DFT results

| Crystal | System | Method | B height above the topmost atoms of the clean surface [angstrom] | Shortest d(B–Rh) [angstrom] | Partial charge on B from Bader analysis [e] |
|---|---|---|---|---|---|
| B/Rh(211) (stepped surface) | 1.4 B/nm², most stable site | rev-vdW-DF2 | -0.21 | 2.03 | 0.27 |